Simulation summary

Calculations on NaSi5As2 (C2/m, No. 12) with r2SCAN yield a formation enthalpy of -0.18 eV/atom.

With r2SCAN, we obtain for HfTi2N3 (Cmcm, No. 63) a V/N of 10.3 A^3/atom.

With r²SCAN+rVV10, we obtain for Zn2PI (Pna21, No. 33) a V/N of 25.3 A^3/atom.

Calculations on CuRe8Te8Se8Cl31 (P1, No. 1) with HSE06+D3 yield a calculated band gap with SOC of 2.36 eV, a mass density of 4.91 g cm⁻³ and a decomposition energy ΔEd (compound minus competing phases) of 22 meV per atom.